Calculated properties

With r2SCAN, we obtain for β-NaFeO2-type magnesium tin nitride an enthalpy of formation of -0.50 eV/atom.
Calculations on AlRuO4 [P21/c] with HSE06 yield a theoretical smallest valence-to-conduction band separation at the same k-point of 1.84 eV.
With r2SCAN, we obtain for ScCr2N2 [R-3m] (no spin) a theoretical E_gap of 0.00 eV.
Calculations on B4CN4 [P3m1] with HSE06 yield a theoretical smallest valence-to-conduction band separation at the same k-point of 4.89 eV.
Calculations on Sc3Ti4N8 [C2/m] with r2SCAN yield a mass per unit volume of 4.51 g/cm3, an atomization energy per atom of 6.51 eV/atom and a D(EF) of 0.149 per eV per atom.
Calculations on MgPNS2 [P212121] with r2SCAN+rVV10 yield an average volume per atom of 18.2 A^3/atom.
With r2SCAN, we obtain for the (221) surface of CsAg [Pm-3m] a surface energy σ of 0.19 J/m^2.
Calculations on Cs7TlMg4CoMn3(CN)24 [R3m] with r2SCAN yield an enthalpy of formation of -0.33 eV/atom.